Simulation summary

Compound, Symmetry, Method, Result
orthorhombic NaYSiO4, No. 62, Boltzmann equation in r2SCAN, "r2SCAN BTE coherent share of κ_lat at 300 K 6.52 %; anisotropy factor κ_lat(max)/κ_lat(min) at T = 300 K from the BTE with the r2SCAN meta-GGA 1.41; lattice thermal conductivity along the least conductive direction at 300 K (r2SCAN) 4.54 W/m·K; mean relative phonon linewidth at 300 K (BTE, r2SCAN) 1.58 %; isotropic average of the lattice thermal conductivity tensor at 300 K (Boltzmann transport, r2SCAN meta-GGA) 5.48 W/m·K"
cubic ordered GaAs0.75P0.25, No. 215, Boltzmann equation in r2SCAN+rVV10, "r2SCAN BTE coherent share of κ_lat at 300 K 1.00 %; anisotropy factor κ_lat(max)/κ_lat(min) at T = 300 K from the BTE with the r2SCAN meta-GGA 1.00; minimum over directions of the lattice thermal conductivity κ_l at 300 K from r2SCAN Boltzmann transport 39.45 W/m·K; mean relative phonon linewidth at 300 K (BTE, r2SCAN) 0.60 %; r²SCAN+rVV10 κ_l,avg at T = 300 K 39.45 W/m·K"
monoclinic Bi2AsS2, No. 12, Boltzmann equation in r2SCAN+rVV10, "r2SCAN BTE coherent share of κ_lat at 300 K 5.60 %; anisotropy factor κ_lat(max)/κ_lat(min) at T = 300 K from the BTE with the r2SCAN meta-GGA 2.96; minimum over directions of the lattice thermal conductivity κ_l at 300 K from r2SCAN Boltzmann transport 1.18 W/m·K; mean relative phonon linewidth at 300 K (BTE, r2SCAN) 3.15 %; isotropic average of the lattice thermal conductivity tensor at 300 K (Boltzmann transport, r2SCAN meta-GGA) 2.01 W/m·K"
Ruddlesden-Popper Ba2SnO4, I4/mmm, Boltzmann equation in r2SCAN, "r2SCAN BTE coherent share of κ_lat at 300 K 3.45 %; anisotropy factor κ_lat(max)/κ_lat(min) at T = 300 K from the BTE with the r2SCAN meta-GGA 1.33; lattice thermal conductivity along the least conductive direction at 300 K (r2SCAN) 5.01 W/m·K; mean relative phonon linewidth at 300 K (BTE, r2SCAN) 2.33 %; isotropic average of the lattice thermal conductivity tensor at 300 K (Boltzmann transport, r2SCAN meta-GGA) 6.11 W/m·K"
monoclinic AgMg2InSe4, No. 8, Boltzmann equation in r2SCAN, "r2SCAN BTE coherent share of κ_lat at 300 K 8.43 %; anisotropy factor κ_lat(max)/κ_lat(min) at T = 300 K from the BTE with the r2SCAN meta-GGA 1.90; lattice thermal conductivity along the least conductive direction at 300 K (r2SCAN) 0.91 W/m·K; mean relative phonon linewidth at 300 K (BTE, r2SCAN) 4.03 %; isotropic average of the lattice thermal conductivity tensor at 300 K (Boltzmann transport, r2SCAN meta-GGA) 1.26 W/m·K"
M-type GdTaO4, No. 15, Boltzmann equation in r2SCAN, "r2SCAN BTE coherent share of κ_lat at 300 K 6.78 %; mean relative phonon linewidth at 300 K (BTE, r2SCAN) 2.23 %"
orthorhombic Hg2ZnS3, No. 36, Boltzmann equation in r2SCAN+rVV10, "r2SCAN BTE coherent share of κ_lat at 300 K 17.66 %; anisotropy factor κ_lat(max)/κ_lat(min) at T = 300 K from the BTE with the r2SCAN meta-GGA 1.57; lattice thermal conductivity along the least conductive direction at 300 K (dispersion-corrected r2SCAN) 0.561 W/m·K; mean relative phonon linewidth at 300 K (BTE, r2SCAN) 5.04 %; isotropic average of the lattice thermal conductivity tensor at 300 K (Boltzmann transport, r2SCAN meta-GGA) 0.68 W/m·K"
Y2GaS, Cmcm, Boltzmann equation in r2SCAN+rVV10, "r2SCAN BTE coherent share of κ_lat at 300 K 1.14 %; mean relative phonon linewidth at 300 K (BTE, r2SCAN) 1.16 %"